First-principles data

Mo3S12W (space group P4, tetragonal) | r2SCAN+D3(BJ) | formation enthalpy: -0.50 eV atom⁻¹
CGe4Si3 (space group P3m1, trigonal) | PBE | formation enthalpy: 0.34 eV atom⁻¹
IMoP (space group P6_3mc, hexagonal) | r2SCAN+D3(BJ) | formation enthalpy: -0.09 eV atom⁻¹
AlNbRu2 (space group P4/mmm, tetragonal) | PBE | formation enthalpy: -0.57 eV atom⁻¹
AuO6Ti2Y (space group Pmn2_1, orthorhombic) | PBE (remark: doubtful: it includes the strain energy of another functional's geometry) | formation enthalpy: -2.54 eV atom⁻¹
O6RuSnSr2 (space group I4/m, tetragonal) | r2SCAN (remark: not the ground state; doubtful: it includes the strain energy of another functional's geometry) | formation enthalpy: -2.22 eV atom⁻¹
BrO2PbSb (space group I4mm, tetragonal) | PBE | formation enthalpy: -1.18 eV atom⁻¹
AsGeSe (space group Pnna, orthorhombic) | revPBE+D3(BJ) (remark: doubtful: it includes the strain energy of another functional's geometry) | formation enthalpy: -0.11 eV atom⁻¹
HfTiSi8C10 (space group Cm) | MACE-MPA-0 (machine-learned potential) | formation enthalpy: -0.14 eV atom⁻¹
VOCl (space group Pmmn) | PBE+D3(BJ) | formation enthalpy: -1.82 eV atom⁻¹; vs measured: formation enthalpy -144 kcal/mol (298 K)
S2Sb2SnTe2 (space group R-3m, rhombohedral) | PET-OMAD-S (machine-learned potential) | formation enthalpy: -0.13 eV atom⁻¹
cuprite-type Ag2O | r2SCAN (remark: doubtful: it includes the strain energy of another functional's geometry) | formation enthalpy: -0.14 eV atom⁻¹; vs measured: formation enthalpy -31 kJ/mol (cubic, 298 K)
Ga2SeTe (space group Cm, monoclinic) | PET-OMat-S (machine-learned potential) (remark: doubtful: it includes the strain energy of another functional's geometry) | formation enthalpy: -0.38 eV atom⁻¹
CGe7 (space group P-43m, cubic) | rSCAN | formation enthalpy: 0.31 eV atom⁻¹
CHfN2TiZr (space group Amm2, orthorhombic) | PBEsol (remark: doubtful: it includes the strain energy of another functional's geometry) | formation enthalpy: -1.61 eV atom⁻¹
HfO6Sr2Ti (space group I4/m, tetragonal) | MACE-MPA-0 (machine-learned potential) | formation enthalpy: -3.41 eV atom⁻¹
HfO6PbSrTi (space group I-4, tetragonal) | LDA (remark: doubtful: it includes the strain energy of another functional's geometry) | formation enthalpy: -3.19 eV atom⁻¹
CdBiS2Br (space group C2/m) | r2SCAN+rVV10 (remark: doubtful: it includes the strain energy of another functional's geometry) | formation enthalpy: -0.82 eV atom⁻¹
N5Nb3 (space group Cmcm, orthorhombic) | PBE | formation enthalpy: -0.88 eV atom⁻¹
Hf3ZrO8 (space group P1) | rev-vdW-DF2 (remark: doubtful: it includes the strain energy of another functional's geometry) | formation enthalpy: -3.76 eV atom⁻¹
Cl8HfTi (space group P2, monoclinic) | PBE+D3(BJ) | formation enthalpy: -1.82 eV atom⁻¹
AlGaIn2S2Se2 (space group Pm, monoclinic) | PBE+D3(BJ) | formation enthalpy: -0.62 eV atom⁻¹
Ba3Nb2O9Sr (space group P-3m1, trigonal) | PBE | formation enthalpy: -2.90 eV atom⁻¹
MoSiSn (space group P3_212, trigonal) | LDA (remark: doubtful: it includes the strain energy of another functional's geometry) | formation enthalpy: -0.07 eV atom⁻¹
Pt3Se4S2 (space group R3) | PBE (remark: doubtful: it includes the strain energy of another functional's geometry) | formation enthalpy: -0.33 eV atom⁻¹
AlBCO (space group P3m1, trigonal), two-dimensional structure, 1-layer-thick film | rev-vdW-DF2 | formation enthalpy: -1.18 eV atom⁻¹
BaCaO6Zr2 (space group Fm-3m, cubic) | PBE | formation enthalpy: -3.23 eV atom⁻¹
AlGa2In9Se9Te3 (space group P31m, trigonal) | PBE+D3(BJ) | formation enthalpy: -0.42 eV atom⁻¹
InTe (space group R3m, rhombohedral), two-dimensional structure, 1-layer-thick film | MACE-MPA-0 (machine-learned potential) (remark: doubtful: it includes the strain energy of another functional's geometry) | formation enthalpy: -0.36 eV atom⁻¹
GeSb2SnTe5 (space group Cm, monoclinic) | MS2 (remark: doubtful: it includes the strain energy of another functional's geometry) | formation enthalpy: -0.09 eV atom⁻¹
Ge3N8Si3 (space group P-6, hexagonal) | r2SCAN | formation enthalpy: -0.71 eV atom⁻¹
GeSe2Sn (space group P2_1/m, monoclinic) | LDA | formation enthalpy: -0.28 eV atom⁻¹